Computed values

[GGA-PBE] Zn3PI3 (space group C2221, No. 20): formation energy per atom = -0.48 eV/atom
[r²SCAN] Ti3Mo2S2 (space group I4/mmm, No. 139): atomic volume = 16.4 Å³/atom
[r²SCAN] CsMoO2N (space group Pbcm): calculated band gap Eg = 2.63 eV
[r²SCAN] Bi2HgF8 (space group R-3m, No. 166): magnetic moment = 0.00 Bohr magnetons per atom
[GGA-PBE] Eu2TiO3Br (space group P4/nmm, No. 129): maximum atomic magnetic moment μ_max = 6.67 μ_B, μ0M = 0.09 T, magnitude of the spin polarisation P at the Fermi energy = 80 %
[GGA-PBE] Rh3CdB (space group Pm-3m, No. 221): calculated density = 10.13 g/cc, decomposition energy (negative if stable) = 13 meV/atom, cohesive energy = 5.04 eV/atom, total DOS at the Fermi energy = 0.93 per eV per atom
[r2SCAN+rVV10] AgAsCl (space group P-3m1, No. 164): K0 = 30 GPa
[r²SCAN] NaLi2Mg2H7 (space group I4/mmm, No. 139): K0 = 38 GPa
[r²SCAN] CaF2 (space group P42/mnm, No. 136): magnetic moment = 0.00 Bohr magnetons per atom
[HSE06+D3] SbAsTe3 (space group P1, No. 1): magnetic moment = 0.00 Bohr magnetons per atom
[r²SCAN] K2PdSb2 (space group Cmcm, No. 63): calculated band gap Eg = 0.00 eV
[HSE] CsBa2LaS4 (space group Cmmm, No. 65): calculated Eg (direct) = 3.10 eV